Simulation summary

Task: estimate the r2SCAN+rVV10 result for a freestanding (211)-oriented antipolar Pbca Hf0.5Zr0.5O2 thin film with a thickness of 5 cation layers (hkl in the 10.0 × 5.2 × 5.1 Å setting, alternating-plane Hf/Zr ordering, in-plane lattice free to relax, areas as cut from the crystal, unpassivated) (remark: not checked against measurements).
Answer: mean bond length of O bound to 2 cations (at the face with the higher vacuum level) 1.99 Å, mean Bader charge of O bound to 2 cations (at the face with the higher vacuum level) -1.25 e, mean bond length of O bound to 3 cations (at the face with the higher vacuum level) 2.15 Å, mean Bader charge of O bound to 3 cations (at the face with the higher vacuum level) -1.34 e, mean bond length of O bound to 4 cations (at the face with the higher vacuum level) 2.17 Å and mean Bader charge of O bound to 4 cations (at the face with the higher vacuum level) -1.34 e